Simulation summary

Compound & Space group & Method & Remark & Result \\
\hline
Ti3FeRu2 & P4/mmm & r2SCAN & metallic, and in good metals electrons carry most of the heat & bulk over shear modulus 1.85; longitudinal sound speed 6.59 km/s; transverse sound speed 3.69 km/s; mean sound speed 4.11 km/s; Debye temperature 508 K; minimum lattice thermal conductivity 1.3 W/(m K) \\
Ba6Au3Ga & P21/m & r2SCAN & - & volume 42.1 Å³ per atom \\
IrNb3(PO4)6 & R3 & r²SCAN+SOC & - & valence spin splitting 22 meV; valence spin splitting coefficient α 0.09 eV Å; conduction spin splitting 4 meV; conduction spin splitting coefficient α 0.06 eV Å \\
Ba2SrFe2O6 & I4/mmm & r²SCAN+U & - & shear modulus 53.4 GPa; Young's modulus 138 GPa; Poisson ratio 0.29; density 5.78 g/cm³; hydrostatic bulk modulus 108 GPa; universal anisotropy index 1.1 \\
TlC6OF5 & P-1 & r²SCAN+rVV10 & - & bulk over shear modulus 2.68; longitudinal sound speed 2.61 km/s; transverse sound speed 1.31 km/s; mean sound speed 1.46 km/s; Debye temperature 187 K; minimum lattice thermal conductivity 0.53 W/(m K) \\
Pd5Cu2Au4 & C2/m & r2SCAN & - & computed band gap 0.00 eV \\
Sb2Te2Se & R3m & r²SCAN+rVV10 & - & electron density of states mass 0.51 m_e; effective density of conduction states at 300 K 9.1e+18 per cm³; distance to the next conduction band 0.15 eV; hole mass 0.28 m_e; hole density of states mass 0.37 m_e; effective density of valence states at 300 K 5.6e+18 per cm³ \\
C5H13ClN2O2S & P21/m & r²SCAN+rVV10 & - & electrons per atom (filled shells, C 2p) 3.0; band centre from the valence band top (filled shells, C 2p) -5.04 eV; electrons per atom (filled shells, H 1s) 0.6; band centre from the valence band top (filled shells, H 1s) -5.35 eV; electrons per atom (filled shells, O 2p) 4.8; band centre from the valence band top (filled shells, O 2p) -3.22 eV \\
BaIr2Ge2 & I4/mmm & r2SCAN & - & field gradient Vzz (Ba) -12.8 ×10²¹ V/m²; field gradient's asymmetry (Ba) 0.00; quadrupole coupling size (Ba) 73.2 MHz; highest NQR line (Ba) 36.6 MHz; field gradient Vzz (Ge) 3.33 ×10²¹ V/m²; field gradient's asymmetry (Ge) 0.00 \\
BaCeAlS4 & P21/m & r²SCAN+rVV10 & - & mean Bader basin volume (Ba) 26.8 Å³; mean Bader basin volume (Ce) 20.3 Å³; mean Bader basin volume (Al) 4.7 Å³; mean Bader basin volume (S) 31.3 Å³ \\
Cr3SnS8 & R-3m & r2SCAN & - & states at Fermi level with spin-orbit coupling 0.57 per eV per atom \\
FeNb4Te4 & Pbam & r²SCAN+rVV10 & - & bulk modulus 29 GPa \\
Cs2AgAlSb2 & Ibam & r²SCAN+rVV10 & - & computed band gap 0.36 eV \\
AgOF2 & C2 & r²SCAN+rVV10 & - & electrons per atom (filled shells, Ag 4d) 9.3; band centre from the valence band top (filled shells, Ag 4d) -2.63 eV; electrons per atom (filled shells, O 2p) 3.7; band centre from the valence band top (filled shells, O 2p) -4.59 eV; electrons per atom (filled shells, F 2p) 5.6; band centre from the valence band top (filled shells, F 2p) -3.45 eV \\
InSnF3 & Cmc21 & r²SCAN+rVV10 & - & mean Bader basin volume (In) 29.1 Å³; mean Bader basin volume (Sn) 21.7 Å³; mean Bader basin volume (F) 13.6 Å³ \\
KRhSnO4 & Imma & HSE06 & - & computed band gap 3.07 eV \\